Calculated properties

the reactant complex of the gas-phase protolysis In(CH3O)Cl2 + CH3OH → In(CH3O)2Cl + HCl, singlet by r2SCAN-D4//ωB97X-D3(BJ) (remark: not checked against measurements) => enthalpy relative to the separated reactants at 298 K -84.2 kJ/mol
the reactant complex of the gas-phase ligand exchange Ti(CH3CH(CH3)O)4 + SiH2Cl2 → Ti(CH3CH(CH3)O)3Cl + SiH2ClOCH(CH3)2, singlet by PBE0-D3(BJ)//ωB97X-D3(BJ) (remark: not checked against measurements) => enthalpy relative to the separated reactants at 298 K -28.7 kJ/mol
reactant complex (RC) for the ligand-exchange reaction SiF(CH₃)₃ + Al(CH₃)₃ → Si(CH₃)₄ + Al(CH₃)₂F in the gas phase, singlet by PW6B95-D3(BJ)//ωB97X-D3(BJ) (remark: not checked against measurements) => enthalpy relative to the separated reactants at 298 K -51.5 kJ/mol
the reactant complex of the gas-phase protolysis Ta(CH3O)2Cl3 + CH3OH → Ta(CH3O)3Cl2 + HCl, singlet by r2SCAN-D4//ωB97X-D3(BJ) (remark: not checked against measurements) => enthalpy relative to the separated reactants at 298 K -80.2 kJ/mol
product complex of the gas-phase ligand exchange Ni(Me-amd)2 + AlH3 → NiH(Me-amd) + AlH2(Me-amd), singlet; Me-amd: N,N'-dimethylacetamidinate by PBE0-D3(BJ)//ωB97X-D3(BJ) (remark: not checked against measurements; spin-contaminated) => enthalpy relative to the separated reactants at 298 K -228.9 kJ/mol
reactant complex of the gas-phase oxidative addition Rh(acetylacetonate)(CO) + PH₃ → RhH(acetylacetonate)(PH₂)(CO), singlet; acac: acetylacetonate by PBE0-D3(BJ)//ωB97X-D3(BJ) (remark: not checked against measurements) => enthalpy relative to the separated reactants at 298 K -196.0 kJ/mol
the reactant complex of the gas-phase protolysis Ti(CH3CH(CH3)O)4 + HCl → Ti(CH3CH(CH3)O)3Cl + CH3CH(CH3)OH, singlet by PW6B95-D3(BJ)//ωB97X-D3(BJ) (remark: not checked against measurements) => enthalpy relative to the separated reactants at 298 K -34.7 kJ/mol
the product complex of the gas-phase ligand exchange Al(CH3CH(CH3)O)(CH3)2 + Ga(CH3)3 → Al(CH3)3 + Ga(CH3CH(CH3)O)(CH3)2, singlet by r2SCAN-D4//ωB97X-D3(BJ) (remark: not checked against measurements) => enthalpy relative to the separated reactants at 298 K -115.2 kJ/mol
reactant complex of the gas-phase oxidative addition Rh(MeCp) + HBr → RhH(MeCp)Br, triplet by ωB97M-V//ωB97X-D3(BJ) (remark: not checked against measurements) => enthalpy relative to the separated reactants at 298 K -55.2 kJ/mol
entrance-channel complex of the gas-phase Ta(CH₃O)₅ + H → Ta(CH₃O)₄(HCHO) + H₂ abstraction, doublet by PW6B95-D3(BJ)//ωB97X-D3(BJ) (remark: not checked against measurements) => enthalpy relative to the separated reactants at 298 K -0.8 kJ/mol
gas-phase adduct of In(CH₃O)₂Cl with CH₃OH preceding protonolysis to In(CH₃O)₃ and HCl, singlet by PW6B95-D3(BJ)//ωB97X-D3(BJ) (remark: not checked against measurements) => enthalpy relative to the separated reactants at 298 K -76.1 kJ/mol
intermediate minimum on the potential energy surface for the gas-phase ligand exchange Al(C₂H₅)F₂ + Zn(C₂H₅)₂ → Al(C₂H₅)₂F + Zn(C₂H₅)F, singlet, with both the old and the new bonds by PW6B95-D3(BJ)//ωB97X-D3(BJ) (remark: not checked against measurements) => enthalpy relative to the separated reactants at 298 K -79.1 kJ/mol
gas-phase adduct of InCl₃ with PH₃ preceding protonolysis to In(PH₂)Cl₂ and HCl, singlet by ωB97M-V//ωB97X-D3(BJ) (remark: not checked against measurements) => enthalpy relative to the separated reactants at 298 K -64.5 kJ/mol
the reactant complex of the gas-phase oxidative addition RhCl(PF3) + PH3 → RhH(PH2)Cl(PF3), triplet by r2SCAN-D4//ωB97X-D3(BJ) (remark: not checked against measurements) => enthalpy relative to the separated reactants at 298 K -115.1 kJ/mol
reactant complex (RC) for the ligand-exchange reaction WH₃Br₂ + AlH₃ → WH₄Br + AlH₂Br in the gas phase, doublet by PW6B95-D3(BJ)//ωB97X-D3(BJ) (remark: not checked against measurements; strong spin-orbit coupling is left out) => enthalpy relative to the separated reactants at 298 K -162.7 kJ/mol
reactant complex of the gas-phase oxidative addition Rh(hfac)(CO) + H2O → RhH(hfac)(OH)(CO), singlet; hfac: hexafluoroacetylacetonate by PW6B95-D3(BJ)//ωB97X-D3(BJ) (remark: not checked against measurements) => enthalpy relative to the separated reactants at 298 K -106.8 kJ/mol
the reactant complex of the gas-phase ligand exchange RhF6 + In(CH3)3 → Rh(CH3)F5 + In(CH3)2F, quartet by PBE0-D3(BJ)//ωB97X-D3(BJ) (remark: not checked against measurements) => enthalpy relative to the separated reactants at 298 K -343.6 kJ/mol
intermediate of the gas-phase ligand exchange Cu(dmap)2 + SiH2I2 → Cu(dmap)I + SiH2IOCH(CH2N(CH3)2)(CH3), doublet, with both the old and the new bonds; dmap: 1-dimethylamino-2-propoxide by ωB97M-V//ωB97X-D3(BJ) (remark: not checked against measurements) => enthalpy relative to the separated reactants at 298 K -74.8 kJ/mol
the reactant complex of the gas-phase oxidative addition Ru(chd)(CO)2 + H2S → RuH(chd)(SH)(CO)2, singlet; chd: 1,3-cyclohexadiene by PW6B95-D3(BJ)//ωB97X-D3(BJ) (remark: not checked against measurements) => enthalpy relative to the separated reactants at 298 K -80.5 kJ/mol
the product complex of the gas-phase ligand exchange WO(CH3)Cl3 + Al(CH3)3 → WO(CH3)2Cl2 + Al(CH3)2Cl, singlet by ωB97M-V//ωB97X-D3(BJ) (remark: not checked against measurements) => enthalpy relative to the separated reactants at 298 K -150.1 kJ/mol
reactant complex for gas-phase abstraction from RhH(PF₃)₄ by OH to give Rh(PF₃)₄ and H₂O, doublet by ωB97M-V//ωB97X-D3(BJ) (remark: not checked against measurements) => enthalpy relative to the separated reactants at 298 K -6.4 kJ/mol
MoI₄·HN(CH₃)₂ adduct preceding gas-phase protolysis to Mo(N(CH₃)₂)I3 and HI, triplet by PBE0-D3(BJ)//ωB97X-D3(BJ) (remark: not checked against measurements) => enthalpy relative to the separated reactants at 298 K -96.9 kJ/mol
gas-phase adduct of WO(NH₂)₂Cl₂ with NH₃ preceding protonolysis to WO(NH₂)₃Cl and HCl, singlet by ωB97M-V//ωB97X-D3(BJ) (remark: not checked against measurements) => enthalpy relative to the separated reactants at 298 K -72.3 kJ/mol
product complex of the gas-phase silylation Ni(dmap)2 + Si2H6 → Ni(SiH3)(dmap) + SiH3OCH(CH2N(CH3)2)(CH3), singlet; dmap: 1-dimethylamino-2-propoxide by ωB97M-V//ωB97X-D3(BJ) (ωB97X-V for some structures) (remark: not checked against measurements; spin-contaminated) => enthalpy relative to the separated reactants at 298 K -57.8 kJ/mol
the reactant complex of the gas-phase ligand exchange Sn(N(CH3)2)4 + AlCl3 → Sn(N(CH3)2)3Cl + Al(N(CH3)2)Cl2, singlet by ωB97M-V//ωB97X-D3(BJ) (remark: not checked against measurements) => enthalpy relative to the separated reactants at 298 K -191.5 kJ/mol
reactant complex of the gas-phase protolysis TaH3Cp2 + CH3CH2OH → TaH2(CH3CH2O)Cp2 + H2, singlet by r2SCAN-D4//ωB97X-D3(BJ) (remark: not checked against measurements) => enthalpy relative to the separated reactants at 298 K -27.2 kJ/mol
intermediate in the insertion reaction AlF₃ + GeH₂ → Al(GeH₂F)F₂ in the gas phase, singlet, with both the old and the new bonds by PBE0-D3(BJ)//ωB97X-D3(BJ) (remark: not checked against measurements) => enthalpy relative to the separated reactants at 298 K -119.5 kJ/mol
gas-phase adduct of Ru(CH₂CHCH₂)₂ with HCl preceding oxidative addition to form RuH(CH₂CHCH₂)₂Cl, singlet by r2SCAN-D4//ωB97X-D3(BJ) (remark: not checked against measurements) => enthalpy relative to the separated reactants at 298 K -42.5 kJ/mol
product-complex minimum on the gas-phase potential energy surface for the protolysis AlCl₃ + HBr → AlBrCl₂ + HCl, singlet by r2SCAN-D4//ωB97X-D3(BJ) (remark: not checked against measurements) => enthalpy relative to the separated reactants at 298 K -32.9 kJ/mol
reactant complex (RC) for the ligand-exchange reaction SnCl₂ + SiH₂I₂ → SnClI + SiH₂ClI in the gas phase, singlet by ωB97M-V//ωB97X-D3(BJ) (remark: not checked against measurements) => enthalpy relative to the separated reactants at 298 K -31.9 kJ/mol
gas-phase adduct of Ru(CO)₄ with PH₃ preceding oxidative addition to form RuH(PH₂)(CO)₄, singlet by ωB97M-V//ωB97X-D3(BJ) (remark: not checked against measurements) => enthalpy relative to the separated reactants at 298 K -124.2 kJ/mol
product adduct in the gas-phase ligand-exchange reaction of Nb(CH₃)Cl₄ with Al(CH₃)₃ to give Nb(CH₃)₂Cl₃ and Al(CH₃)₂Cl, singlet by PBE0-D3(BJ)//ωB97X-D3(BJ) (remark: not checked against measurements) => enthalpy relative to the separated reactants at 298 K -107.6 kJ/mol